Simulation summary

Within HSE06 hybrid DFT, a Si dangling bond with N_2O back-bonds and its Si swapped for Sb, in the interface region of Si2N2O on a Si(001) substrate (distance from interface 2 into the amorphous Si2N2O: 3.4 Å) (remark: one site in one model; shallow levels aren't counted) is found to have a stable charge across the gap of Si of 0.00 e.

Within HISS, an O vacancy near an interface of the HfO2/SiO2/Si(110) stack (site bound to 2 Si in amorphous SiO2, 1.2 Å from interface 1, where SiO2 meets the upper (110) face of silicon) (remark: one site in one model; shallow levels aren't counted; the defect moves or rebonds away from this site) is found to have a stable charge across the gap of Si of 0.00 e.

Within HISS, an O vacancy with added 2 Cl near the interface of SiO2 on Si(001) (model 2) (depth in Si = 0.8 Å, relative to interface 1) (remark: one site in one model; shallow levels aren't counted; includes a wider rearrangement of the stack) is found to have a stable charge across the gap of Si of 0.00 e.